[DFT-PBEsol] LaCu2AsP (space group I4mm): basal-plane resistivity scaling figure of merit (ρ0λ) = 24.90 10⁻¹⁶ Ω m², ρλ product along [001] = 10.80 10⁻¹⁶ Ω m², VRH Poisson's ratio = 0.309, polycrystalline longitudinal sound velocity = 4.824 km/s, transverse elastic wave velocity in the polycrystal = 2.537 km/s, ΘD (elastic) = 327.4 K
[DFT-r2SCAN] Hf2ZrNi (space group P4/mmm): basal-plane resistivity scaling figure of merit (ρ0λ) = 12.05 10⁻¹⁶ Ω m², ρλ product along [001] = 11.91 10⁻¹⁶ Ω m²
[DFT-PBEsol] ZrAgCd2 (space group P4/mmm), keeping the ZrAgIn2 lattice: basal-plane resistivity scaling figure of merit (ρ0λ) = 10.31 10⁻¹⁶ Ω m², ρλ product along [001] = 9.867 10⁻¹⁶ Ω m²
[GAM] NbPt2 (space group I4/mmm): basal-plane resistivity scaling figure of merit (ρ0λ) = 13.42 10⁻¹⁶ Ω m², ρλ product along [001] = 12.42 10⁻¹⁶ Ω m²
[DFT-PBEsol] Ta2W3Ge (space group R-3m): basal-plane resistivity scaling figure of merit (ρ0λ) = 30.71 10⁻¹⁶ Ω m², ρλ product along [001] = 25.03 10⁻¹⁶ Ω m², VRH Poisson's ratio = 0.297, polycrystalline longitudinal sound velocity = 5.037 km/s, transverse elastic wave velocity in the polycrystal = 2.709 km/s, ΘD (elastic) = 353.6 K
[DFT-PBEsol] Pd3Cu2In (space group P-6m2): basal-plane resistivity scaling figure of merit (ρ0λ) = 6.818 10⁻¹⁶ Ω m², ρλ product along [001] = 17.83 10⁻¹⁶ Ω m², VRH Poisson's ratio = 0.371, polycrystalline longitudinal sound velocity = 4.389 km/s, transverse elastic wave velocity in the polycrystal = 1.986 km/s, ΘD (elastic) = 271.8 K
[DFT-PBEsol] CoCuAl2 (space group P4/mmm), on the lattice of TiCuAl2 (remark: doubtful: two programs disagree under PBEsol): basal-plane resistivity scaling figure of merit (ρ0λ) = 11.04 10⁻¹⁶ Ω m²
[DFT-r2SCAN] YRh2Sn (space group I4/mmm): basal-plane resistivity scaling figure of merit (ρ0λ) = 45.48 10⁻¹⁶ Ω m², ρλ product along [001] = 6.988 10⁻¹⁶ Ω m²